First-principles data

crystal	system	theory	remark	ΔE_seg (bulk Ru substitutional reference, negative = exothermic segregation) [eV]
Sn at the Σ7 (21-30)[0001] symmetric tilt grain boundary in hcp Ru	substituting for Ru 2.3 Å from the boundary plane, one solute atom per 0.61 nm²	r²SCAN	this method missed its lab check	-0.83